Computed values

When orthorhombic AgAu5Cu10 (Immm) is calculated with PET-MAD-S 1.6 (machine-learned potential), the bulk modulus is 131 GPa.
We ran DFT-PBEsol on tetragonal MnCoPd2Ni8 (I4mm) and found that its bulk modulus is 210 GPa.
We ran MACE-MPA-0 (machine-learned potential) on tetragonal YNi4Sn6 (I-42m) and found that its bulk modulus is 84 GPa.
We ran DFT-PBEsol on SrNiTeO6 (P312) and found that its bulk modulus is 107 GPa.
We ran EAM (force field) on tetragonal TaAl6 (I4/mmm) (remark: doubtful: it relaxed to a cell whose proportions differ from the given one's by over 8%) and found that its bulk modulus is 59 GPa.
We ran PET-OMat-S (machine-learned potential) on monoclinic Mg2ZnCdTeSe3 (Cm) and found that its bulk modulus is 43 GPa.
When Ru9Ir5 (P3m1) is calculated with DFT-PBEsol, the bulk modulus is 363 GPa.
We ran SevenNet-0 (machine-learned potential) on tetragonal Nb2RhCo2 (P4/mbm) and found that its bulk modulus is 213 GPa.